* L1₂-ordered Pt3Ag, biaxially strained by +1% in the (110) plane: DFT-LDA (remark: doubtful) average band velocity magnitude at E_F 4.083 10⁵ m/s
* HfNbTi2O8 (Pmmm), -1.2% biaxial strain in the (001) plane: MACE-MPA-0 (machine-learned potential) strain energy 5.278 meV per atom, mean in-plane stress σ_∥ (positive = tensile) -6.181 GPa
* trigonal ScIn3N4 (#156): SevenNet-l3i5+D3(BJ) (machine-learned potential) (remark: without LO-TO splitting) top zone-centre optical mode 575 cm⁻¹
* Sc3Zn (Pm-3m): r2SCAN meta-GGA cell volume per atom 21.2 Å^3/atom
* hexagonal TaCo (#187): r2SCAN meta-GGA DOS within ~0.2 eV of E_F 0.931 states/eV per atom, average band velocity magnitude at E_F 3.309 10⁵ m/s, spin polarization ratio near the Fermi energy -27.55 %, maximum local spin moment 1.248 Bohr magnetons
* Ga2AlN3 (R3): r²SCAN+D3(BJ) (remark: doubtful: it includes the strain energy of another functional's geometry) ΔH_f -0.98 eV atom⁻¹
* tetragonal Pb2HfNbO6 (#99): vdW-DF-cx (remark: doubtful: it includes the strain energy of another functional's geometry) ΔH_f -2.54 eV atom⁻¹
* trigonal Ta3NbIr8 (#156): PET-OMat-S (machine-learned potential) ΔH_f -0.30 eV atom⁻¹
* orthorhombic RbLiTa2O6 (#25), uniaxial [100] strain of +2%: optB88-vdW effective mass of electrons 0.51 m_e
* rhombohedral Hf2CSi (#166), in the Nb2CSi lattice: LAK computed band gap E_g 0.00 eV
* tetragonal FeCoB2 (#119): r2SCAN meta-GGA magnetic moment per atom 0.45 Bohr magnetons per atom
* GeSi2N4 (P21/m), +0.5% biaxial strain in the (010) plane: HSE06@PBE computed band gap E_g 5.14 eV